{"compound": "Pt2GaAl2", "space_group": "P3m1", "method": "PET-OMat-S (machine-learned potential)", "average volume per atom [Å3/atom]": 16}